zirconium mononitride (space group P6_3/mmc) by PET-MAD-S 1.6 (machine-learned potential) => E_f -2.0 eV atom⁻¹; vs measured: ZrN (cubic, Fm-3m): formation enthalpy = -368.2 kJ/mol, or -1.908 eV/atom (298 K)
Co2RhNiP2 (space group P-62m) by DFT-r2SCAN (remark: doubtful: it includes the strain energy of another functional's geometry) => E_f -0.4 eV atom⁻¹
VCrSi2 (space group P21) by RPBE => E_f -0.3 eV atom⁻¹
MnCoNi6 (space group P4/mmm) by DFT-PBE => E_f -0.1 eV atom⁻¹
half-Heusler TiNiGe (space group F-43m) by MACE-MPA-0+D3(BJ) (machine-learned potential) => E_f -0.7 eV atom⁻¹
Li2PdS2 (space group Immm) by DFT-PBE => E_f -0.9 eV atom⁻¹
HfSiC2 (space group R3m) by DFT-PBE => E_f -0.1 eV atom⁻¹
VWSi4 (space group C2/m) by AM05 (remark: doubtful: it includes the strain energy of another functional's geometry) => E_f -0.6 eV atom⁻¹